Computed values

[r2SCAN meta-GGA] (10-10) Ni3Co3W2 surface (R32, #155), 7.7 Å thick film (remark: doubtful): work function = 4.7 eV
[GGA-PBEsol] indium(I) selenide (In2Se) (C2/m, #12), (100) surface, 9.1 Å thick film: work function = 4.0 eV
[GGA-PBEsol] (100) BiIn5Mg2 surface (Pbam, #55), 16.9 Å thick film (remark: doubtful: the cells may differ in a second way, such as a distortion that only some of them made, so their differences needn't come from the stated change): work function = 4.0 eV
[GGA-PBEsol] (101) AlIn2Te4 surface (I-42m, #121), 11.3 Å thick film: work function = 4.6 eV
[r2SCAN meta-GGA] (100) Ru2V5 surface (C2/m, #12), 4.6 Å thick film: work function = 4.1 eV
[r²SCAN+rVV10] Ti4Ni2P3 (Amm2), (010) surface, 10.7 Å film (remark: doubtful: the smearing may have much effect on the result): work function = 3.7 eV
[SOGGA] (010) AgBa surface (Pnma, #62), 7.3 Å thick film: work function = 2.5 eV
[BEEF-vdW] (001) Mo5V2 surface (C2/m, #12), 20.4 Å thick film: work function = 3.9 eV
[GGA-PBEsol] (101) SnFe8 surface (I4/mmm, #139), 12.9 Å thick film: work function = 4.1 eV
[BLYP] (110) Ni5Si2 surface (Cccm, #66), 10.0 Å thick film: work function = 4.5 eV
[HSE06 hybrid DFT] (100) Al5Co2Ta surface (I4/mmm, #139), 7.8 Å thick film: work function = 4.6 eV
[r2SCAN meta-GGA] NiYSiN, (100) film, film thickness ~7 Å, plane indexed on the ordered lattice, Fe replacing the outermost Ni atoms (remark: doubtful): work function = 3.7 eV
[SG4] (10-10) Pt2IrY3Mg3 surface (P-62m, #189), 6.3 Å thick film: work function = 3.2 eV
[r²SCAN+rVV10] (11-20) CuAg6 surface (R-3, #148), 7.5 Å thick film: work function = 4.1 eV
[HSE06 hybrid DFT] Ag3Sn (I4/mmm), (100) surface, 6.3 Å film: work function = 4.2 eV
[GGA-PBEsol] B3N2P (I-4m2), (100) surface, 6.9 Å film: work function = 4.6 eV